First-principles data

Formula & Space group & Case & Method & Remark & Result \\
\hline
Al1 In1 N2 & Pna2$_{1}$, #33 & electron carriers & HSE06 + SOC & - & max. power factor/τ (T = 300 K) 2.0 ×10¹⁰ W/(m K² s); max. power factor/τ (T = 600 K) 5.4 ×10¹⁰ W/(m K² s); max. power factor/τ (T = 900 K) 9.7 ×10¹⁰ W/(m K² s) \\
santite (KB$_{5}$O$_{6}$(OH)$_{4}$·2H$_{2}$O) & - & holes in the valence band & r²SCAN + SOC & The holes are so heavy that they may hop rather than move in bands, which the calculation assumes & max. power factor/τ (T = 300 K) 3.6 ×10¹⁰ W/(m K² s); max. power factor/τ (T = 600 K) 3.1 ×10¹⁰ W/(m K² s); max. power factor/τ (T = 900 K) 3.2 ×10¹⁰ W/(m K² s) \\
Ca4P2O & I4/mmm & holes & r²SCAN + SOC & - & peak relaxation-time-normalized power factor at 300 K with S at least 100 μV K⁻¹ in absolute value 9.9 ×10¹⁰ W/(m K² s) \\
β-quartz-type beryllium fluoride & - & holes in the valence band & r²SCAN + SOC & The holes are so heavy that they may hop rather than move in bands, which the calculation assumes & max. power factor/τ (T = 300 K) 20 ×10¹⁰ W/(m K² s); max. power factor/τ (T = 600 K) 21 ×10¹⁰ W/(m K² s); max. power factor/τ (T = 900 K) 20 ×10¹⁰ W/(m K² s) \\